| crystal | symmetry | theory | mean atomic volume [Å³/atom] |
|---|---|---|---|
| Hf7Ta | Im-3m, cubic | SevenNet-0 (machine-learned potential) | 21.5 |
| CaCu3Si3GeO12 | R-3, rhombohedral | GAM | 9.0 |
| HfSeTe | F-43m | r2SCAN meta-GGA | 29.4 |
| Ca3MoO6 | R-3, rhombohedral | PET-MAD-S 1.6 (machine-learned potential) | 13.8 |
| ZrS2Br2 | P-1, triclinic | r²SCAN+D3(BJ)-ATM | 26.6 |
| Ba8Pd4Te3S | C2/m | HSE06 hybrid DFT | 38.6 |
| TiHf5Zr3 | P-62m, hexagonal | PET-OMAD-S (machine-learned potential) | 21.1 |
| ordered AlAs0.6Sb0.4 | Cm, monoclinic | HSE06 hybrid DFT | 25.3 |
| BaIrAl4 | Pmma, orthorhombic | HISS | 21.2 |
| Ti2NbAl3 | Cmmm, orthorhombic | r2SCAN meta-GGA | 16.2 |
| KNa2Au3AsP | R3m, rhombohedral | GGA-PBEsol | 23.0 |
| TlSbO4 | Cmmm, orthorhombic | MACE-MPA-0 (machine-learned potential) | 13.8 |